Computed values

Formula  Symmetry  Case  Method  Ionization potential (IP) [eV]
Cs6AlSb3(010) surface  P2_1/m  12.9 Å thin film  r²SCAN+rVV10  2.31
GaNbO4(010) surface  Pnc2  4.7 Å thin film  hybrid DFT (HSE06)  9.80